{"compound": "gas-phase DEA reaction CHBrI + e⁻ → CHI⁻ + Br", "method": "r²SCAN-D4//ωB97X-D3(BJ)", "remark": "not checked against measurements", "minimum energy thermochemically required for the reaction at 0 K [eV]": 1.42}
{"compound": "gas-phase dissociative ionization e⁻ + Si(NMe2)2(OH) → Si(NMe2)2 + OH⁺ + 2 e⁻", "method": "B2GP-PLYP-D3(BJ)//ωB97X-D3(BJ)", "remark": "not checked against measurements", "minimum energy thermochemically required for the reaction at 0 K [eV]": 16.39}
{"compound": "dissociative electron ionisation of an isolated Si2HCl5 molecule into SiCl3⁺, neutral SiHCl2 and 2 outgoing electrons", "system": "parent molecule: pentachlorodisilane", "method": "r²SCAN-D4//ωB97X-D3(BJ)", "remark": "not checked against measurements", "minimum energy thermochemically required for the reaction at 0 K [eV]": 10.96}
{"compound": "Mo⁻ formation from gaseous Mo(N2) by electron attachment with loss of neutral N2", "method": "r²SCAN-D4//ωB97X-D3(BJ)", "remark": "not checked against measurements", "minimum energy thermochemically required for the reaction at 0 K [eV]": -0.31}
{"compound": "polar dissociation of an isolated CS2 molecule to CS⁺ and S⁻ by electron impact", "method": "CCSD(T)//ωB97X-D3(BJ)", "remark": "not checked against measurements", "minimum energy thermochemically required for the reaction at 0 K [eV]": 13.76}
{"compound": "process e⁻ + Ta(GeH3)Cl4 → TaCl4⁻ + GeH3 (DEA, gas phase)", "method": "r²SCAN-D4//ωB97X-D3(BJ)", "remark": "not checked against measurements; a ground state's spin is unsure", "minimum energy thermochemically required for the reaction at 0 K [eV]": 0.09}
{"compound": "the gas-phase dissociative electron attachment e⁻ + CFI → CF + I⁻", "method": "ωB97M-V//ωB97X-D3(BJ)", "remark": "not checked against measurements", "minimum energy thermochemically required for the reaction at 0 K [eV]": -1.07}
{"compound": "dissociative electron attachment to gas-phase ReOF4 yielding O⁻ and ReF4", "method": "ωB97M-V//ωB97X-D3(BJ)", "remark": "not checked against measurements", "minimum energy thermochemically required for the reaction at 0 K [eV]": 4.58}
{"compound": "gas-phase dissociative ionization e⁻ + Mo(acac)2 → Mo(acac) + acac⁺ (rearranged) + 2 e⁻", "system": "acac: acetylacetonato", "method": "B2GP-PLYP-D3(BJ)//ωB97X-D3(BJ)", "remark": "not checked against measurements; a ground state's spin is unsure", "minimum energy thermochemically required for the reaction at 0 K [eV]": 14.07}
{"compound": "the gas-phase dissociative ionization e⁻ + SnMe3(OiPr) → SnMe3 + OiPr⁺ (rearranged) + 2 e⁻", "method": "r²SCAN-D4//ωB97X-D3(BJ)", "remark": "not checked against measurements", "minimum energy thermochemically required for the reaction at 0 K [eV]": 9.03}
{"compound": "gas-phase ion-pair formation e⁻ + GeH2(SMe2) → GeH(SMe2)⁺ + H⁻ + e⁻", "method": "r²SCAN-D4//ωB97X-D3(BJ)", "remark": "not checked against measurements", "minimum energy thermochemically required for the reaction at 0 K [eV]": 8.58}
{"compound": "the gas-phase ion-pair formation e⁻ + SbOCl → SbCl⁺ + O⁻ + e⁻", "method": "B2GP-PLYP-D3(BJ)//ωB97X-D3(BJ)", "remark": "not checked against measurements", "minimum energy thermochemically required for the reaction at 0 K [eV]": 11.49}
{"compound": "gas-phase electron-impact dissociative ionization B(NH2)3 + e⁻ → NH2⁺ + B(NH2)2 + 2e⁻", "method": "CCSD(T)//ωB97X-D3(BJ)", "remark": "not checked against measurements", "minimum energy thermochemically required for the reaction at 0 K [eV]": 16.46}
{"compound": "the gas-phase dissociative electron attachment e⁻ + SO(OH) → SO + OH⁻", "method": "PBE0-D3(BJ)//ωB97X-D3(BJ)", "remark": "not checked against measurements", "minimum energy thermochemically required for the reaction at 0 K [eV]": 1.29}
{"compound": "the gas-phase dissociative electron attachment e⁻ + SbClBr2 → SbBr2⁻ + Cl", "method": "CCSD(T)//ωB97X-D3(BJ)", "remark": "not checked against measurements; a ground state's spin is unsure", "minimum energy thermochemically required for the reaction at 0 K [eV]": 1.28}
{"compound": "gas-phase dissociative ionization e⁻ + SnMe2(SiH3) → SnMe2⁺ + SiH3 + 2 e⁻", "method": "r²SCAN-D4//ωB97X-D3(BJ)", "remark": "not checked against measurements", "minimum energy thermochemically required for the reaction at 0 K [eV]": 9.21}
{"compound": "the gas-phase dissociative ionization e⁻ + HfCl(NMe2) → Hf(NMe2) + Cl⁺ + 2 e⁻", "method": "PBE0-D3(BJ)//ωB97X-D3(BJ)", "remark": "not checked against measurements; the spin-orbit correction may lower a closed shell slightly too much", "minimum energy thermochemically required for the reaction at 0 K [eV]": 18.14}
{"compound": "gas-phase ion-pair formation e⁻ + Al(nPr)Cl → Al(nPr)⁺ + Cl⁻ + e⁻", "method": "ωB97M-V//ωB97X-D3(BJ)", "remark": "not checked against measurements", "minimum energy thermochemically required for the reaction at 0 K [eV]": 7.31}
{"compound": "gas-phase dissociative electron attachment e⁻ + InMe(OMe)2 → InMe(OMe)⁻ + OCH3", "method": "r²SCAN-D4//ωB97X-D3(BJ)", "remark": "not checked against measurements", "minimum energy thermochemically required for the reaction at 0 K [eV]": 1.18}
{"compound": "gas-phase dissociative ionization e⁻ + MeCHO → CH2CHO + H⁺ + 2 e⁻", "system": "parent molecule: acetaldehyde", "method": "PBE0-D3(BJ)//ωB97X-D3(BJ)", "minimum energy thermochemically required for the reaction at 0 K [eV]": 17.52}
{"compound": "gas-phase dissociative ionization e⁻ + AlH2(SiMe3) → AlH2⁺ + SiMe3 + 2 e⁻", "method": "B2GP-PLYP-D3(BJ)//ωB97X-D3(BJ)", "remark": "not checked against measurements", "minimum energy thermochemically required for the reaction at 0 K [eV]": 9.94}
{"compound": "gas-phase DEA reaction CF2Br2 + e⁻ → CF2Br⁻ + Br", "method": "CCSD(T)//ωB97X-D3(BJ)", "remark": "not checked against measurements", "minimum energy thermochemically required for the reaction at 0 K [eV]": 0.42}
{"compound": "gas-phase dissociative ionization e⁻ + TaF5(thf) → TaF5 + THF⁺ + 2 e⁻", "system": "thf: tetrahydrofuran", "method": "PBE0-D3(BJ)//ωB97X-D3(BJ)", "remark": "not checked against measurements", "minimum energy thermochemically required for the reaction at 0 K [eV]": 10.26}
{"compound": "gas-phase dissociative ionization e⁻ + GaH2(OtBu) → GaH(OtBu)⁺ + H + 2 e⁻", "method": "CCSD(T)//ωB97X-D3(BJ)", "remark": "not checked against measurements", "minimum energy thermochemically required for the reaction at 0 K [eV]": 10.09}
{"compound": "the gas-phase dissociative ionization e⁻ + WFCl2 → WFCl + Cl⁺ + 2 e⁻", "method": "r²SCAN-D4//ωB97X-D3(BJ)", "remark": "not checked against measurements; includes a large, rough spin-orbit shift; a ground state's spin is unsure", "minimum energy thermochemically required for the reaction at 0 K [eV]": 17.73}
{"compound": "gas-phase dissociative ionization e⁻ + Si(iPr)F3 → Si(iPr)F2⁺ + F + 2 e⁻", "method": "ωB97M-V//ωB97X-D3(BJ)", "remark": "not checked against measurements", "minimum energy thermochemically required for the reaction at 0 K [eV]": 14.31}
{"compound": "gas-phase dissociative electron attachment e⁻ + Si(SiMe3)Cl2 → Si(SiMe3)Cl + Cl⁻", "method": "r²SCAN-D4//ωB97X-D3(BJ)", "remark": "not checked against measurements", "minimum energy thermochemically required for the reaction at 0 K [eV]": 0.49}
{"compound": "the gas-phase dissociative electron attachment e⁻ + GeHF2Cl → GeF2Cl⁻ + H", "method": "CCSD(T)//ωB97X-D3(BJ)", "remark": "not checked against measurements", "minimum energy thermochemically required for the reaction at 0 K [eV]": -0.21}
{"compound": "dissociative electron attachment to gas-phase CFClI yielding Cl⁻ and CFI", "method": "CCSD(T)//ωB97X-D3(BJ)", "remark": "not checked against measurements", "minimum energy thermochemically required for the reaction at 0 K [eV]": -0.90}
{"compound": "gas-phase dipolar dissociation e⁻ + Mo(CO)5(PH3) → Mo(CO)4(PH3)⁻ + CO⁺ + e⁻", "method": "ωB97M-V//ωB97X-D3(BJ)", "remark": "not checked against measurements", "minimum energy thermochemically required for the reaction at 0 K [eV]": 14.39}
{"compound": "gas-phase dissociative ionization e⁻ + MoMeF → MoMe⁺ + F + 2 e⁻", "method": "CCSD(T)//ωB97X-D3(BJ)", "remark": "not checked against measurements", "minimum energy thermochemically required for the reaction at 0 K [eV]": 12.52}
{"compound": "gas-phase dissociative ionization e⁻ + Ru(dmae)2 → Ru(dmae) + dmae⁺ (rearranged) + 2 e⁻", "system": "dmae: 2-dimethylaminoethoxo", "method": "ωB97M-V//ωB97X-D3(BJ)", "remark": "not checked against measurements; a ground state's spin is unsure", "minimum energy thermochemically required for the reaction at 0 K [eV]": 9.98}